Cu2CaSnSe4 (I-42m) by PBEsol -> Hill-averaged shear modulus GH 9.40 GPa, polycrystalline Young's modulus (Hill) 26.67 GPa, elastic stiffness constant C11 69.86 GPa, elastic stiffness constant C12 57.16 GPa, elastic stiffness constant C13 49.22 GPa
K2Li2AsBr (R3m), external pressure of 2 GPa by r2SCAN -> atomic volume 30.0 Å³ per atom
Mo3ReS8 (Pmm2), (010)-plane biaxial strain: +2%, cell clamped out of plane by optB88-vdW -> mean density of states in a window of roughly ±0.4 eV centred on EF 0.266 states/eV per atom
GaAl3N4 (Pm), Pm ordered phase, 38% dissimilar pairs by PET-MAD-S 1.6 (machine-learned potential) -> atomic volume 10.7 Å³ per atom